DFT-PBEsol gives tetragonal BiVO₄ [I4₁/a] (constrained to the YVO₄ lattice) a lowest zone-center optical phonon frequency (negative if imaginary) of 95.62 1/cm.

GFN1-xTB (tight binding) gives trigonal Si₅C [P3m1] a lowest zone-center optical phonon frequency (negative if imaginary) of 95.02 1/cm.

DFT-PBEsol predicts that rhombohedral CdInAsS [R3m] has a lowest zone-center optical phonon frequency (negative if imaginary) of 41.01 1/cm.

PET-OMat-S (machine-learned potential) gives triclinic BaAg₂GeSSe₃ [P1] (under uniaxial strain of -1% in the [100] direction) a lowest zone-center optical phonon frequency (negative if imaginary) of 34.79 1/cm.

DFT-HSE06 predicts that tetragonal CdCN₂ [I-42d] has a lowest zone-center optical phonon frequency (negative if imaginary) of 32.98 1/cm.

DFT-PBEsol predicts that rhombohedral AgNa₂BiBr₆ [R3] (constrained to the KNa₂BiBr₆ lattice) has a lowest zone-center optical phonon frequency (negative if imaginary) of 36.17 1/cm, a direction-averaged optical dielectric constant of 4.542, an orientationally averaged refractive index in the long-wavelength limit of 2.131 and an optical birefringence (extraordinary minus ordinary) of 0.051.

DFT-PBEsol predicts that tetragonal MgCd₂WN₄ [I-42m] has a lowest zone-center optical phonon frequency (negative if imaginary) of 110.6 1/cm, a direction-averaged optical dielectric constant of 6.518, an orientationally averaged refractive index in the long-wavelength limit of 2.553 and an optical birefringence (extraordinary minus ordinary) of 0.165.

DFT-HSE06 predicts that trigonal Co₂SiGe₂ [P-3m1] has a lowest zone-center optical phonon frequency (negative if imaginary) of 148.3 1/cm.

DFT-r2SCAN predicts that wurtzite-kesterite Ag₂ZnSiS₄ (+3% equibiaxial strain in (010), other strain components zero) has a lowest zone-center optical phonon frequency (negative if imaginary) of 25.45 1/cm, a direction-averaged optical dielectric constant of 5.680 and an orientationally averaged refractive index in the long-wavelength limit of 2.383.

DFT-PBEsol gives monoclinic WNb₅ [C2/m] a lowest zone-center optical phonon frequency (negative if imaginary) of 133.3 1/cm.

r2SCAN+D3(BJ) gives CsTiO6I [P312] a lowest zone-center optical phonon frequency (negative if imaginary) of 58.67 1/cm, a direction-averaged optical dielectric constant of 3.331, an orientationally averaged refractive index in the long-wavelength limit of 1.825 and an optical birefringence (extraordinary minus ordinary) of -0.334.

DFT-HSE06 predicts that tetragonal Cd₅S₃Se₂ [I-4m2] (under uniaxial strain of +2% in the [001] direction, other dimensions fixed) has a lowest zone-center optical phonon frequency (negative if imaginary) of 39.63 1/cm.